crystal & space group & case & method & remark & result \\
\hline
AlB3SbAs3 & Cm, #8 & - & PET-OMat-S (machine-learned potential) & - & Hill-averaged shear modulus GH 67.36 GPa; Hill Young's modulus EH 163.1 GPa; highest Γ-point phonon frequency of the simulation cell 633.7 cm^-1; enthalpy of mixing ΔH_mix from the Cm end members AlB3As4 and AlB3Sb4 55.61 meV atom⁻¹; Voigt-Reuss-Hill Poisson ratio ν_VRH 0.210; HV (empirical estimate) 10.17 GPa \\
InB4NAs4 & R3m, #160 & under biaxial strain of +2.4% in the (10-10) plane & vdW-DF2 & - & volume per atom 16 Å3/atom \\
In5PAs4 & I-4m2, #119 & - & r2SCAN+D3(BJ) & - & ΔEf -0.4 eV atom⁻¹ \\
Y2ZnPt3 & R-3m, #166 & in the unit cell of Y2ZnNi3 & HSE06 & - & wavenumber of the lowest-lying optical phonon at the Brillouin zone centre (negative if imaginary) 59.65 cm^-1 \\
LaAuCu4 & F-43m, #216 & - & r2SCAN+SOC & - & ΔEf -0.3 eV atom⁻¹ \\
Ti4PtLi & P4/mmm, #123 & - & PBEsol & without LO-TO splitting & highest phonon wavenumber at q = 0 (without LO–TO splitting) 390 cm^-1 \\
AuPd2Sn & P3m1, #156 & - & PBEsol & - & bulk modulus 127 GPa \\
Be5STe4 & Imm2, #44 & - & PBEsol & without LO-TO splitting & highest phonon wavenumber at q = 0 (without LO–TO splitting) 552 cm^-1 \\